Computed values

## copper metasilicate (No. 176), (21-30) surface plane
r²SCAN+U+rVV10 results
specific surface energy: 0.21 J/m2

## silicon disulfide (No. 14)
r²SCAN+D4 results
sliding energy barrier: 0.68 meV/Å^2
sliding barrier ΔE_slide (larger value if there are two inequivalent gaps): 0.68 meV/Å^2

## Cr2VBO6 (P-1)
r2SCAN results
theoretical energy gap: 0.86 eV

## HgAl2SiAs4 (No. 24)
r²SCAN+rVV10 results
mean atomic volume: 23.1 Å^3/atom

## WO2(SeO4) (P21/c)
HSE06+D3 results
mean atomic volume: 14.0 Å^3/atom

## Ba2Nb2O7 (No. 62)
HSE06 results
theoretical energy gap: 4.05 eV

## Ni2InSb (P-6m2)
HSE06 results
theoretical energy gap: 0.00 eV

## Al3RhS6 (No. 146)
r2SCAN results
theoretical energy gap: 1.74 eV

## Heusler ScPd2In (No. 225)
r2SCAN results
mean atomic volume: 17.4 Å^3/atom

## Mo4SiSe8 (F-43m)
r²SCAN+rVV10 results
mean atomic volume: 20.1 Å^3/atom

## RbKSi2 (No. 142)
DD-r²SCANH with spin-orbit coupling results
theoretical energy gap: 2.21 eV

## CuGaSiTe4 (No. 82)
r²SCAN+rVV10 results
mean atomic volume: 28.4 Å^3/atom

## Li8PbHg4Sn3Te16 (Pm), interstitial Cu
r²SCAN+rVV10 results
remark: with one Li atom pushed out of its site
relaxation volume of one Cu interstitial: -0.4 Å3

## cubic inverse perovskite Ca3SiO, face: (1 1 0)
r2SCAN results
surface energy γ of the (110) face with its energetically favored termination: 0.87 J/m2

## Zn2VO4 (No. 74), (110) surface plane
r2SCAN results
specific surface energy: 0.96 J/m2

## Mg4W3TeO16 (No. 3), (21-1) surface plane
r2SCAN results
specific surface energy: 0.94 J/m2